DFT results

Li2Cu3Ni3 in Fmmm; LDA (remark: doubtful: the cell and its end members may not have kept one structure); LiCu3–LiNi3 mixing energy (Pm-3m endmembers as reference): 0.450 meV atom⁻¹
Ni2Ga2Sn in P-3m1, under biaxial strain of -1.5% in the (0001) plane; HSE06 (remark: doubtful); strain energy per atom: 5.148 meV atom⁻¹
VCrNi8 in P4/m; SevenNet-0 (machine-learned potential); mean atomic volume: 11 Å3/atom
As2Se3 in Pnma; rVV10; calculated lowest direct band-gap energy E_dir: 0.540 eV; vs experiment: As2Se3 (phase not stated): smallest direct gap = 2.0 eV (single crystal, 300 K, optical absorption)
KNaN2Cl in C2/m; r²SCAN; DOS near EF (about ±0.4 eV): 0.446 states/eV per atom; Γ-point frequency of the computational cell's topmost phonon branch: 1912 cm⁻¹; K2N2Cl–Na2N2Cl mixing energy (C2/m endmembers as reference): 19.86 meV atom⁻¹
Cs4Cu2AuAg in Pmm2; PBEsol; Γ-point frequency of the computational cell's topmost phonon branch: 230.5 cm⁻¹
CoNi2Al3 in P4/mmm; r²SCAN; elastic modulus C33: 230.9 GPa; elastic modulus C44: 142.8 GPa; Poisson's ratio (Hill): 0.274; polycrystalline longitudinal elastic wave velocity vl: 7.132 km s⁻¹; polycrystalline shear wave velocity: 3.977 km s⁻¹; θD from the mean sound velocity: 582.9 K
Sr2SbCl in R-3m; BEEF-vdW; min. optical phonon freq. at Γ (imag. as negative): 55.84 cm⁻¹
YCdInO4 in R3m, with the lattice vectors of ScCdInO4; HSE06; calculated lowest direct band-gap energy E_dir: 2.903 eV
fluorite-type SnO2; HSE06; calculated lowest direct band-gap energy E_dir: 3.329 eV; relative total energy (Pnma phase taken as zero): 125.0 meV atom⁻¹; vs experiment: SnO2 (rutile, P42/mnm): band gap = 3.6 eV (single crystal)
BeCuAgGeTe4 in I-4; MVS (remark: doubtful: the gap is so narrow that the bands may be crossed or inverted); calculated lowest direct band-gap energy E_dir: 0.274 eV
stishovite (SiO2), uniaxial ε_[100] = -3%, ε⊥ = 0; r²SCAN; average nearest-neighbor distance: 1.756 Å; distance from oxygen to the closest atom in its first coordination shell: 1.756 Å; longest O bond length in the first coordination shell: 1.776 Å